First-principles data

## intermetallic VAl<sub>12</sub> [Im-3, No. 204], neutral Al vacancy, 52-atom cell
PBEsol results
remark: doubtful
total spin magnetic moment of the cell: 0.001 μB

## Ge<sub>2</sub>N<sub>4</sub>Zr [Cc, No. 9], Zr-site In, 16.7% In
PBEsol results
total spin magnetic moment of the cell: 1 μB
largest atomic spin magnetic moment: 0.344 μB

## ordered W<sub>0.25</sub>Mo<sub>0.75</sub>S<sub>1.5</sub>Te<sub>0.5</sub> [Pm, No. 6], Mo-site Fe (site 1 of 3), 1 in 6
mBEEF results
total spin magnetic moment of the cell: 2 μB
largest atomic spin magnetic moment: 2.487 μB

## AlInN<sub>4</sub>ScY [Cm, No. 8], N-site C (next to 2 Al, 1 In, 1 Sc and 2 Y), 1 in 16
r²SCAN results
total spin magnetic moment of the cell: 0.999 μB
largest atomic spin magnetic moment: 0.299 μB

## CaNiN (calcium nickel nitride) [P4<sub>2</sub>/mmc, No. 131], Ni-site Mg, 1 in 8
r²SCAN results
remark: doubtful
total spin magnetic moment of the cell: 2.876 μB

## VSe2H, neutral V vacancy in a sheet, 48-atom cell
r²SCAN results
total spin magnetic moment of the cell: 3 μB
largest atomic spin magnetic moment: 0.286 μB

## O<sub>4</sub>STe [Cc, No. 9], O-site N (site 2 of 4), 1 in 16
PBEsol results
total spin magnetic moment of the cell: 1 μB
largest atomic spin magnetic moment: 0.174 μB

## W2CrS4Se2 [P3m1], neutral Se-on-W antisite (site 2 of 2), 36-atom cell
r²SCAN+rVV10 results
remark: doubtful: the cells may be in different spin or electronic states, so their differences needn't come from the stated change
total spin magnetic moment of the cell: 8 μB
largest atomic spin magnetic moment: 2.364 μB

## NaRaIrH6 [F-43m], neutral O interstitial, 36-atom cell
TASK results
total spin magnetic moment of the cell: 1.998 μB
largest atomic spin magnetic moment: 1.268 μB

## Cl<sub>2</sub>PtTe [P2<sub>1</sub>/m, No. 11], Pt-site Bi, 1 in 8
r²SCAN results
total spin magnetic moment of the cell: 1 μB
largest atomic spin magnetic moment: 0.368 μB

## cubic Ba2RuSnO6 [No. 225], neutral vacant barium site, 30-atom supercell
HSE06 results
total spin magnetic moment of the cell: 8.148 μB
largest atomic spin magnetic moment: 1.707 μB

## Tl<sub>3</sub>Cu<sub>3</sub>Ta<sub>2</sub>S<sub>8</sub> (thallium copper tantalum sulfide) [P1, No. 1], S-site As (site 1 of 4), 1 in 16
PBEsol results
total spin magnetic moment of the cell: 1 μB
largest atomic spin magnetic moment: 0.204 μB

## Sr<sub>2</sub>ZnO<sub>3</sub> (strontium zinc oxide) [Immm, No. 71], O-site P (next to 1 Zn), 1 in 15
BLYP+D3 results
total spin magnetic moment of the cell: 1 μB
largest atomic spin magnetic moment: 0.550 μB

## ordered Hf<sub>0.5</sub>Zr<sub>0.5</sub>S<sub>1.25</sub>Se<sub>0.75</sub> [P3m1, No. 156], S-site P (site 5 of 5), 1 in 15
r²SCAN+D3(BJ) results
remark: doubtful
total spin magnetic moment of the cell: 0.125 μB
largest atomic spin magnetic moment: 0.042 μB

## CaSn2S5 [Pmmn], neutral Ca vacancy, 32-atom cell
r²SCAN+rVV10 results
total spin magnetic moment of the cell: 2 μB
largest atomic spin magnetic moment: 0.303 μB

## K<sub>2</sub>MnSe<sub>2</sub> (potassium manganese selenide) [Ibam, No. 72], Mn-site Cu, 1 in 6
r²SCAN+rVV10 results
remark: not the ground state
total spin magnetic moment of the cell: 24 μB
largest atomic spin magnetic moment: 4.399 μB

## Al<sub>7</sub>As<sub>6</sub>P [R3m, No. 160], neutral Al-on-As antisite defect (site 5 of 6), 42-atom cell
LDA results
remark: doubtful
total spin magnetic moment of the cell: 0.116 μB
largest atomic spin magnetic moment: 0.038 μB

## intermetallic YNi<sub>12</sub> [I4/mmm, No. 139], neutral interstitial O, 26-atom cell
PBEsol results
remark: doubtful
total spin magnetic moment of the cell: 10.66 μB

## beta′-MoO3 [P21/c], Au substituting for Mo (6-fold site), 1 in 8
r²SCAN+rVV10 results
total spin magnetic moment of the cell: 1 μB
largest atomic spin magnetic moment: 0.805 μB

## In<sub>2</sub>Ga<sub>2</sub>Al<sub>3</sub>P<sub>7</sub> (indium gallium aluminum phosphide) [R3m, No. 160], neutral P vacancy (site 4 of 7), 42-atom cell
PBEsol results
remark: doubtful
total spin magnetic moment of the cell: 0.333 μB
largest atomic spin magnetic moment: 0.030 μB

## hexagonal GaO<sub>3</sub>Y [P6<sub>3</sub>cm, No. 185], Ga-site Hg, 1 in 6
r²SCAN results
total spin magnetic moment of the cell: 1 μB
largest atomic spin magnetic moment: 0.188 μB

## Sc2S3 [R-3], Ti substituting for Sc (site 1 of 3), 1 in 12
r²SCAN results
total spin magnetic moment of the cell: 1 μB
largest atomic spin magnetic moment: 0.693 μB

## Li<sub>2</sub>MnF<sub>5</sub> (lithium manganese fluoride) [P-1, No. 2], F-site Cl (next to 2 Li and 2 Mn), 1 in 20
PBEsol+U results
total spin magnetic moment of the cell: 0.000 μB
largest atomic spin magnetic moment: 3.780 μB

## SrCuNiF6 [C2], neutral Cu interstitial, 27-atom cell
r²SCAN+rVV10 results
total spin magnetic moment of the cell: 8 μB
largest atomic spin magnetic moment: 1.746 μB